DFT results

the reaction Ru(acac)3* → Ru(CH3C(O)CC(CH3)O)(acac)2* + H* on Al-terminated RuAl(100) precovered with 2.5 CH3 per nm², 1.61 nm² cell, acac: acetylacetonate by harmonic transition-state theory on rev-vdW-DF2 (remark: this method missed its lab check on clean surfaces' barriers; may be too fast, as any rise to the separated fragments isn't counted) => log10(k_1/s⁻¹), forward step, T = 200 °C -8.6, log10(k_1/s⁻¹), forward step, T = 300 °C -4.9, log10(k_1/s⁻¹), forward step, T = 400 °C -2.3
diamond cubic Si (space group Fd-3m, no. 227), indium on a lattice site paired with indium on a lattice site, minimum-energy configuration at every charge state by HSE06 => (−/0) thermodynamic transition level above the valence band edge 0.81 eV, d(E_T − E_V)/dp, 0/-1 level -3 meV/GPa, pressure coefficient of the (0/-1) transition level relative to the conduction band, as depth below the CBM -14 meV/GPa
amorphous In-Zn-O with In:Zn = 1:5, O atom (bonded to 1 In and 3 Zn; 3.86 Å from the defect) at an O vacancy holding two H (charge +2; as one H on metal and a hydroxyl; the missing O was bonded to 2 In and 2 Zn; nearest metals Zn at 1.9 Å, Zn at 1.9 Å, In at 2.6 Å, In at 2.9 Å and Zn at 3.3 Å) by HSE06 on r²SCAN geometries (remark: such values missed their lab check; a learned potential made the glass) => nuclear quadrupole coupling constant C_Q of ¹⁷O 1.69 MHz
the reaction Ni(CH2CHCH2)(Cp)* → Ni(CH2CCH2)(Cp)* + H* on Si-terminated NiSi2(111) precovered with 5.2 CH2CHCH2 per nm², 1.15 nm² cell by optB88-vdW//rev-vdW-DF2 (remark: the same calculation in rev-vdW-DF2 missed its lab check on clean surfaces' barriers; the layer has a lower arrangement that the search missed; the surface itself rearranges; counts from the reactant's rearranged layer; the top may be too high, as its layer is in a higher form than the reactant's; the search may have missed a lower arrangement of the layer; it binds differently on the clean surface; the clean surface's value is doubtful) => transition-state energy relative to that on the clean surface, both referenced to the gas phase 2.60 eV
shorted metal-ferroelectric-metal structure of Pca2_1 Hf0.5Zr0.5O2(001) with Mo(110) as top and bottom electrodes, 8 cation planes thick, ordered alloy, bcc Mo strained to fit the film, abrupt single-domain model, polarization counted from cubic fluorite, with Hf in place of all the outermost cations at its top interface, polarized toward the top interface, planes counted from the interface that the polarization points away from by r²SCAN+rVV10 (remark: not checked against measurements) => PDOS of cation plane 7 at the Fermi level 0.0088 per eV per cation, PDOS of cation plane 8 at the Fermi level 0.16 per eV per cation
TaN (space group P-6m2), interstitial V by PBEsol on r²SCAN geometries (remark: not checked against measurements) => E_sol(V) vs. bulk V 9.43 eV
ordered Mg0.125Zn0.875Se (space group F-43m, no. 216), substitutional copper impurity at the magnesium site, chemically ordered alloy by r²SCAN with HSE06 band edges + a polaron self-interaction correction (remark: this method missed its lab check on levels) => ZPL of the conduction-band-to-defect transition (initial charge state 0) 1.22 eV, E_rel (e⁻ capture at q = 0) 0.19 eV, average phonon energy ⟨ħω⟩ for electron trapping at a defect of charge 0 23 meV, lower bound on the HR factor for electron capture at charge 0 8.2, configuration-coordinate crossing-point barrier for electron capture by the 0 charge state 1.41 eV, PL band width W(300 K) for electron capture by the 0 state 0.24 eV
non-crystalline In–Ga–Zn oxide with [In]:[Ga]:[Zn] = 2:1:2, In atom (bonded to 6 O; 3.74 Å from the defect) at interstitial H (charge -1; as H on metal; nearest metals Zn at 1.7 Å, Zn at 1.7 Å, In at 3.2 Å, In at 3.2 Å and Zn at 3.5 Å) by r²SCAN (remark: not checked against measurements; a learned potential made the glass; usually not the lowest form at this charge; without the cell's charged background, about 0.2 eV higher per unit of positive charge; with the core hole its sign may differ) => In 1s binding energy shift in the initial-state approximation, relative to the In mean in the pristine film 0.01 eV, defect-induced initial-state shift in the In 1s binding energy of the same atom -0.06 eV